First-principles data

hexagonal Mo2VWS8 (P-6m2, hexagonal); rev-vdW-DF2; electronic density of states near the Fermi level (within about 0.4 eV) 0.178 states/eV per atom; spin polarization near EF -14.21 %; maximum atom-resolved spin moment 0.646 μ_B
monoclinic ordered Ta1.6Nb0.4B (C2/m, monoclinic); r2SCAN+rVV10; electronic density of states near the Fermi level (within about 0.4 eV) 0.574 states/eV per atom
trigonal ReMo2ZrS8 (P3m1, trigonal), (0001) plane strained biaxially by +2.4%, remaining dimensions unchanged; PBE+D3(BJ) (remark: doubtful); electronic density of states near the Fermi level (within about 0.4 eV) 0.274 states/eV per atom
monoclinic SnTi2TaSe8 (P2/m, monoclinic), sheared by +2.25% between the [100] and [010] axes; PBE+D3(BJ); electronic density of states near the Fermi level (within about 0.4 eV) 0.368 states/eV per atom; strain-induced change in total energy 1.378 meV atom⁻¹; shear stress 0.878 GPa
monoclinic Ti6ZrN7 (C2/m, monoclinic), +0.8% (001) biaxial strain; PBEsol; electronic density of states near the Fermi level (within about 0.4 eV) 0.404 states/eV per atom; strain-induced change in total energy 2.168 meV atom⁻¹; mean in-plane normal stress in the tension-positive convention 4.502 GPa
RbAg4In6 (P-6m2); LDA (VWN); electronic density of states near the Fermi level (within about 0.4 eV) 0.334 states/eV per atom
trigonal Al2Ta3Ti3C4 (P3m1, trigonal), +1% (10-10) biaxial strain; PBE; electronic density of states near the Fermi level (within about 0.4 eV) 0.325 states/eV per atom; strain-induced change in total energy 2.858 meV atom⁻¹; mean in-plane normal stress in the tension-positive convention 3.929 GPa
trigonal ordered PbGe2.5Si2.5 (P3m1, trigonal), -1.6% (0001) biaxial strain; PBEsol; electronic density of states near the Fermi level (within about 0.4 eV) 0.153 states/eV per atom; strain-induced change in total energy 4.849 meV atom⁻¹; mean in-plane normal stress in the tension-positive convention -2.074 GPa
Sn3NbS5Se3 (P3m1); rev-vdW-DF2; electronic density of states near the Fermi level (within about 0.4 eV) 0.453 states/eV per atom
monoclinic RuNa2O3 (C2/m, monoclinic); PBE; electronic density of states near the Fermi level (within about 0.4 eV) 0.409 states/eV per atom; spin polarization near EF -59.31 %; maximum atom-resolved spin moment 1.393 μ_B
trigonal Ta3Bi3Te4Se2 (P3m1, trigonal); optB88-vdW; electronic density of states near the Fermi level (within about 0.4 eV) 0.355 states/eV per atom
tetragonal AgNi3N (P4/mmm, tetragonal), lattice parameters set to Mn3AgN values; PBEsol; electronic density of states near the Fermi level (within about 0.4 eV) 1.008 states/eV per atom
trigonal Mo2HfN3 (P-3m1, trigonal); SCAN; electronic density of states near the Fermi level (within about 0.4 eV) 0.353 states/eV per atom
Ge2BiSb3Se8 (Pm); r2SCAN+rVV10; electronic density of states near the Fermi level (within about 0.4 eV) 0.323 states/eV per atom
trigonal BiSb2Se3 (P3m1, trigonal), lattice parameters set to BiSb2Te3 values; PBE+D3(BJ) (remark: doubtful); electronic density of states near the Fermi level (within about 0.4 eV) 0.146 states/eV per atom
hexagonal YMg (P-6m2, hexagonal); revPBE; electronic density of states near the Fermi level (within about 0.4 eV) 1.139 states/eV per atom; energy relative to the CsCl-type phase 138.8 meV atom⁻¹
orthorhombic CuAgAs2S2 (Pmn21, orthorhombic), +1% (001) biaxial strain; PBE; electronic density of states near the Fermi level (within about 0.4 eV) 0.103 states/eV per atom; strain-induced change in total energy 0.909 meV atom⁻¹; mean in-plane normal stress in the tension-positive convention 0.648 GPa
tetragonal Co12WNbTa2 (I4/mmm, tetragonal), (001) plane strained biaxially by +1.6%, remaining dimensions unchanged; rev-vdW-DF2; electronic density of states near the Fermi level (within about 0.4 eV) 1.010 states/eV per atom
W2Mo2Se3Te5 (Pm), +1% uniaxial strain along [010]; r2SCAN+rVV10; electronic density of states near the Fermi level (within about 0.4 eV) 0.268 states/eV per atom; strain-induced change in total energy 0.892 meV atom⁻¹; σ_uniaxial (tensile > 0) 1.092 GPa
tetragonal Nb2Hf3S10 (I4/mmm, tetragonal); r2SCAN; electronic density of states near the Fermi level (within about 0.4 eV) 0.647 states/eV per atom
C14 TiZn2 (P63/mmc), -1.5% biaxial strain in the (0001) plane; BLYP; electronic density of states near the Fermi level (within about 0.4 eV) 1.148 states/eV per atom; strain-induced change in total energy 4.566 meV atom⁻¹; mean in-plane normal stress in the tension-positive convention -3.599 GPa
orthorhombic VS (Cmcm, orthorhombic); rSCAN; electronic density of states near the Fermi level (within about 0.4 eV) 0.701 states/eV per atom
trigonal PtMoS4 (P-3m1, trigonal), ε_[0001] = -1%, uniaxial; PBE+D3(BJ); electronic density of states near the Fermi level (within about 0.4 eV) 0.356 states/eV per atom; strain-induced change in total energy 0.378 meV atom⁻¹; σ_uniaxial (tensile > 0) -0.594 GPa
monoclinic ReWS2Te2 (Pm, monoclinic); PBEsol; electronic density of states near the Fermi level (within about 0.4 eV) 0.205 states/eV per atom